Calculated properties

[r²SCAN+SOC] Y3Ag3Ga8 (space group C2/m), Lu substituting for Y (17-fold site), 1 in 6: density of electronic states g(E) within roughly 0.4 eV on either side of the Fermi level = 0.263 states/eV per atom
[HSE06] Cu7Zn (space group #225), neutral Cu vacancy (V_Cu) (next to 12 Cu), 32 atoms/cell: density of electronic states g(E) within roughly 0.4 eV on either side of the Fermi level = 0.237 states/eV per atom
[GAM] BaSrNi2Zn2Ge4 (space group #21): density of electronic states g(E) within roughly 0.4 eV on either side of the Fermi level = 0.531 states/eV per atom, enthalpy of mixing ΔH_mix from the I-4m2 end members SrNiZnGe2 and BaNiZnGe2 = 5.369 meV/atom
[HSE06] MoRh2 (space group #63), neutral Rh vacancy (V_Rh) (next to 4 Mo and 8 Rh), 36 atoms/cell: density of electronic states g(E) within roughly 0.4 eV on either side of the Fermi level = 0.592 states/eV per atom
[TM] Sr2Ag4Zn3In (space group C222): density of electronic states g(E) within roughly 0.4 eV on either side of the Fermi level = 0.491 states/eV per atom
[GAM] Mg2Hf2Ti (space group #139), neutral H interstitial (H_i), 25 atoms/cell: density of electronic states g(E) within roughly 0.4 eV on either side of the Fermi level = 0.745 states/eV per atom
[r2SCAN] Ga5AlN5As (space group #8): density of electronic states g(E) within roughly 0.4 eV on either side of the Fermi level = 0.036 states/eV per atom
[rMS-RPBEl] Nb5Se4 (space group #87), substitutional Mo on the Nb site (Mo_Nb) (7-fold site), substitution level 1/15: density of electronic states g(E) within roughly 0.4 eV on either side of the Fermi level = 0.564 states/eV per atom
[HLE17] Heusler MnFe2Si: density of electronic states g(E) within roughly 0.4 eV on either side of the Fermi level = 1.041 states/eV per atom, spin polarization around the Fermi energy = -54.99 %, max. atomic spin moment m_s = 2.979 Bohr magnetons
[BEEF-vdW] Ta2N (space group P-31m), Y substituting for Ta, 1 in 18: density of electronic states g(E) within roughly 0.4 eV on either side of the Fermi level = 0.318 states/eV per atom
[HSE06] Pt4Pd5Ge4 (space group #87): density of electronic states g(E) within roughly 0.4 eV on either side of the Fermi level = 0.240 states/eV per atom
[HSE06] PdNiAuIn2 (space group #156): density of electronic states g(E) within roughly 0.4 eV on either side of the Fermi level = 0.349 states/eV per atom